1. Si0.5Ge0.5(100)-(2×1), with one H on each dimer atom, reaction Si-H* + SiH(NMe2)3 → Si-SiH(NMe2)2* + HNMe2 (ligand exchange on a hydrogen-ended surface), 1.22 nm² cell: ωB97M-V//r2SCAN+rVV10 (remark: not checked against measurements; includes a rearrangement after desorption; one random arrangement of the alloy) energy needed to release the adsorbed product into the gas phase -0.14 eV
2. amorphous SiO2 with 4.1 OH per nm², etch step (*O)2SiF2 + HF(g) + HF(g) → (*O)SiF3 + *OH + HF(g) (HF breaking the Si-O back bond, with a second HF as the proton's relay), at a site where one Si atom starts bonded to F at 1.58, F at 1.58, O at 1.59, O at 1.61 Å, 1.45 nm² cell: ωB97M-V//r2SCAN+rVV10 with a CCSD(T) cluster correction (remark: not checked against measurements; a better way to the gas may need less; one patch of a glass that a learned potential made; one site of one small amorphous model; the reference surface relaxed to a lower form; the surface is metastable, as it has a lower form) energy of the desorbed gaseous product relative to its adsorbed state 0.65 eV
3. β-Si3N4(0001) with 6.0 NH2 and 6.0 NH per nm², reaction N-H* + Ta(NMe2)5 → N-Ta(NMe2)4* + HNMe2 (first ligand exchange), 1.50 nm² cell: r2SCAN+rVV10 (remark: not checked against measurements; includes a rearrangement after desorption) energy needed to release the adsorbed product into the gas phase -0.54 eV
4. OH-terminated α-Al2O3(0001) with a bridging-OH coverage of 15.3 per nm², reaction O-H* + Hf(NEtMe)4 → O-Hf(NEtMe)3* + HNEtMe (first ligand exchange), 1.37 nm² surface cell: HSE06-D3(BJ)//r2SCAN+rVV10 (remark: not checked against measurements; includes a rearrangement after desorption; other bonds change too) energy needed to release the adsorbed product into the gas phase -1.05 eV
5. chlorine-terminated Si(001)-2×1 surface, in-plane strain −1.5% (positive = tensile), reaction SiH4(g) + Cl* → H* + SiH3Cl(g) (exchange with a surface group; the two bonds swap partners) at a surface Si atom, 2.29 nm² surface cell: ωB97M-V//r2SCAN+rVV10 (remark: not checked against measurements; includes a rearrangement after desorption) energy needed to release the adsorbed product into the gas phase -0.04 eV
6. Pt(111) with 8.4 F/nm² on the terrace, etch step *PtF4 + *F → PtF5(g) (the Pt is an adatom, and takes F from the terrace), 1.07 nm² surface cell: RPBE//r2SCAN+rVV10 (remark: not checked against measurements; the open-shell product is less sure) product desorption energy from the most stable adsorption geometry found 0.91 eV
7. hydroxylated monoclinic HfO2(-111), with 2.3 terminal OH and 2.3 bridging OH per nm², reaction O-H* + HfCp(NMe2)3 → O-Hf(C5H5)(NMe2)2* + HNMe2 (first ligand exchange), 1.31 nm² cell: r2SCAN+rVV10 (remark: not checked against measurements; includes a rearrangement after desorption; other bonds change too) energy needed to release the adsorbed product into the gas phase -0.26 eV
8. Ru(0001), with a quarter layer of O in hcp hollows (2×2), etch step *Ru + *OH + HCl(g) → *Ru-Cl + H2O(g) (HCl turning OH into H2O; once the site has reacted with 1 HCl), 1.01 nm² surface cell: RPBE//r2SCAN+rVV10 (remark: not checked against measurements; a better way to the gas may need less) energy of the desorbed gaseous product relative to its adsorbed state -0.17 eV
9. dimer-reconstructed Ge(100)-(2×1) surface with each dimer atom capped by one Cl, etch step (*Ge)GeCl3 + Cl(g) → *Ge• + GeCl4(g) (Cl• breaking the last Ge-Ge back bond; once the site has reacted with 2 Cl2), 1.28 nm² surface cell: HSE06-D3(BJ)//r2SCAN+rVV10 (remark: not checked against measurements; includes the strain of a crowded layer) energy of the desorbed gaseous product relative to its adsorbed state 0.43 eV
10. clean (110) surface of InP, etch step *In + *PH2 + HCl(g) → *In-Cl + PH3(g) (HCl turning PH2 into PH3; once the site has reacted with 2 HCl), 1.47 nm² surface cell: HSE06-D3(BJ)//r2SCAN+rVV10 (remark: not checked against measurements; a better way to the gas may need less; the reference surface relaxed to a lower form) energy of the desorbed gaseous product relative to its adsorbed state 0.25 eV
11. hydroxylated monoclinic ZrO2(001), with 7.5 bridging OH per nm², reaction O-H* + HfCp(NMe2)3 → O-Hf(C5H5)(NMe2)2* + HNMe2 (first ligand exchange), 1.07 nm² supercell: r2SCAN+rVV10 (remark: not checked against measurements; includes a rearrangement after desorption) energy change on desorption of the product molecule (adsorbed → gas) -0.23 eV